DFT results

* wurtzite GaN (space group P63mc), Mn on Ga's site next to a vacancy of N, net spin 3 μB at charge +2 and 4 μB at charge +1: DD-r2SCAN (remark: such values missed their lab check) E_rel (q = +2, from the q = +1 geometry) 0.63 eV, electron–phonon coupling strength (Huang–Rhys factor) in charge state +2, from the geometry of charge state +1 16, effective vibrational quantum ħΩ at charge +2 along the generalized coordinate Q between charge states +2 and +1 35 meV, E_rel (q = +1, from the q = +2 geometry) 0.75 eV, electron–phonon coupling strength (Huang–Rhys factor) in charge state +1, from the geometry of charge state +2 18, effective vibrational quantum ħΩ at charge +1 along the generalized coordinate Q between charge states +2 and +1 36 meV
* rutile GeO₂, vacancy on the germanium sublattice (V_Ge), net spin 1 μB at charge -3 and 0 μB at charge -4: HISS (remark: such values missed their lab check) E_rel (q = -3, from the q = -4 geometry) 1.57 eV, electron–phonon coupling strength (Huang–Rhys factor) in charge state -3, from the geometry of charge state -4 33, effective vibrational quantum ħΩ at charge -3 along the generalized coordinate Q between charge states -3 and -4 42 meV, E_rel (q = -4, from the q = -3 geometry) 1.70 eV, electron–phonon coupling strength (Huang–Rhys factor) in charge state -4, from the geometry of charge state -3 33, effective vibrational quantum ħΩ at charge -4 along the generalized coordinate Q between charge states -3 and -4 47 meV
* 4H-SiC, iron at the silicon position (Fe_Si), on the hexagonal site of Si, net spin 3 μB at charge +1 and 4 μB at charge 0: HSE06 (remark: the spin is unsure; such values missed their lab check) E_rel (q = +1, from the q = 0 geometry) 0.28 eV, electron–phonon coupling strength (Huang–Rhys factor) in charge state +1, from the geometry of charge state 0 4.1, effective vibrational quantum ħΩ at charge +1 along the generalized coordinate Q between charge states +1 and 0 56 meV, E_rel (q = 0, from the q = +1 geometry) 0.30 eV, electron–phonon coupling strength (Huang–Rhys factor) in charge state 0, from the geometry of charge state +1 4.3, effective vibrational quantum ħΩ at charge 0 along the generalized coordinate Q between charge states +1 and 0 61 meV
* low quartz (SiO₂), interstitial boron (Bᵢ), net spin 0 μB at charge +1 and 1 μB at charge 0, in a metastable form at charge +1: HSE06 (remark: one charge is never the lowest (negative U); such values missed their lab check) E_rel (q = +1, from the q = 0 geometry) 1.53 eV, electron–phonon coupling strength (Huang–Rhys factor) in charge state +1, from the geometry of charge state 0 52, effective vibrational quantum ħΩ at charge +1 along the generalized coordinate Q between charge states +1 and 0 24 meV, E_rel (q = 0, from the q = +1 geometry) 1.71 eV, electron–phonon coupling strength (Huang–Rhys factor) in charge state 0, from the geometry of charge state +1 52, effective vibrational quantum ħΩ at charge 0 along the generalized coordinate Q between charge states +1 and 0 28 meV